DFT results

PdNi<sub>5</sub>Se<sub>8</sub> in I-4m2, neutral Se monovacancy (next to 4 Ni), 28-atom cell, from the pure elements
functional: OFR2
remark: doubtful: it includes the strain energy of another functional's geometry
defect formation energy: 1.90 eV

BaZnO2 in Cmcm, neutral O vacancy (site 2 of 2), 32-atom cell, from the pure elements
functional: r2SCAN+D4
defect formation energy: 4.94 eV

Rb4AuBr3 in Cmmm, neutral Rb vacancy (next to 1 Au and 5 Br), 32-atom cell, from the pure elements
functional: r2SCAN+D3(BJ)-ATM
remark: doubtful: it includes the strain energy of another functional's geometry
defect formation energy: 4.65 eV

InTaO4 in Pnc2, neutral Ta-on-In antisite, 24-atom cell, from the pure elements
functional: DFT (PBEsol)
remark: doubtful
defect formation energy: -0.90 eV